Simulation summary

Within PBE0-D3(BJ)//ωB97X-D3(BJ), the gas-phase dissociative ionization e⁻ + Ta(O)H2 → TaH2⁺ + O + 2 e⁻ (remark: not checked against measurements) is found to have a 0 K thermochemical threshold energy of 15.75 eV. Within PBE0-D3(BJ)//ωB97X-D3(BJ), the gas-phase dissociative electron attachment e⁻ + SnCl2(NEtMe) → SnCl2⁻ + NEtMe (remark: not checked against measurements) is found to have a 0 K thermochemical threshold energy of -0.56 eV. the reaction MnO(OH)2(g) + e⁻ → MnO(OH)⁺(g) + OH(g) + 2e⁻ was studied in r2SCAN-D4//ωB97X-D3(BJ) (remark: not checked against measurements), where its 0 K thermochemical threshold energy equals 12.71 eV. the gas-phase ion-pair formation e⁻ + W(CO)5(NH3) → W(CO)5⁻ + NH3⁺ + e⁻ was studied in ωB97M-V//ωB97X-D3(BJ) (remark: not checked against measurements), where its 0 K thermochemical threshold energy equals 9.43 eV. Within CCSD(T)//ωB97X-D3(BJ), the gas-phase DI channel e⁻ + MnOCl → 2e⁻ + MnO⁺ + Cl (remark: not checked against measurements) is found to have a 0 K thermochemical threshold energy of 12.38 eV. the gas-phase dissociative ionization e⁻ + Bi(OH)2 → Bi(OH)⁺ + OH + 2 e⁻ was studied in CCSD(T)//ωB97X-D3(BJ) (remark: not checked against measurements), where its 0 K thermochemical threshold energy equals 10.49 eV. the gas-phase dissociative electron attachment e⁻ + POBr3 → PBr3⁻ + O was studied in PBE0-D3(BJ)//ωB97X-D3(BJ) (remark: not checked against measurements), where its 0 K thermochemical threshold energy equals 3.25 eV. dissociative electron attachment to gas-phase LaI2(OH) yielding LaI(OH)⁻ + I was studied in PBE0-D3(BJ)//ωB97X-D3(BJ) (remark: not checked against measurements), where its 0 K thermochemical threshold energy equals 3.01 eV. Within PBE0-D3(BJ)//ωB97X-D3(BJ), the gas-phase dissociative electron attachment e⁻ + InCl2(AsH3) → InCl2⁻ + AsH3 (remark: not checked against measurements) is found to have a 0 K thermochemical threshold energy of -2.83 eV. the gas-phase electron-impact dissociative ionization Cu(OH) + e⁻ → OH⁺ + Cu + 2e⁻ was studied in r2SCAN-D4//ωB97X-D3(BJ) (remark: not checked against measurements), where its 0 K thermochemical threshold energy equals 16.15 eV. Within PBE0-D3(BJ)//ωB97X-D3(BJ), the gas-phase dissociative electron attachment e⁻ + AlF3(NCMe) → AlF2(NCMe) + F⁻ (NCMe: acetonitrile) (remark: not checked against measurements) is found to have a 0 K thermochemical threshold energy of 3.65 eV. Within PBE0-D3(BJ)//ωB97X-D3(BJ), the gas-phase dissociative ionization e⁻ + GeCl3(SMe) → GeCl2(SMe) + Cl⁺ + 2 e⁻ (remark: not checked against measurements) is found to have a 0 K thermochemical threshold energy of 16.69 eV. Within ωB97M-V//ωB97X-D3(BJ), the gas-phase electron-impact dissociative ionization FeI2(CO)3 + e⁻ → I⁺ + FeI(CO)3 + 2e⁻ (remark: not checked against measurements; includes a large, rough spin-orbit shift; a ground state's spin is unsure) is found to have a 0 K thermochemical threshold energy of 11.94 eV. dissociative electron attachment to gas-phase TeO2(OH) producing TeO2⁻ and OH was studied in PBE0-D3(BJ)//ωB97X-D3(BJ) (remark: not checked against measurements), where its 0 K thermochemical threshold energy equals -0.65 eV. Within ωB97M-V//ωB97X-D3(BJ), the gas-phase dissociative electron attachment e⁻ + CoI(CO) → CoI⁻ + CO (remark: not checked against measurements; a ground state's spin is unsure) is found to have a 0 K thermochemical threshold energy of 0.10 eV. the gas-phase electron-impact dissociative ionization SnCl2(OH) + e⁻ → Cl⁺ + SnCl(OH) + 2e⁻ was studied in PBE0-D3(BJ)//ωB97X-D3(BJ) (remark: not checked against measurements), where its 0 K thermochemical threshold energy equals 14.83 eV.